Calculated properties

indium orthoniobate [Cmmm]; LDA; electron band mass 0.67 m_e
epsilon-indium(II) selenide; LDA (VWN) (remark: doubtful: it includes the strain energy of another functional's geometry); total-energy difference E − E_R3m 0.49 meV per atom